First-principles data

Mg₆TiO₈ (Fm-3m) | GGA-PBEsol | E_f -2.83 eV per atom
HfRu₂Sb (P4/mmm) | r²SCAN | ρ_ph(300 K) in the ab plane 99.52 μΩ cm | phonon contribution to the c-axis resistivity at room temperature 26.81 μΩ cm | electron-phonon coupling parameter 0.503 | average distance an electron travels between collisions at room temperature 4.472 nm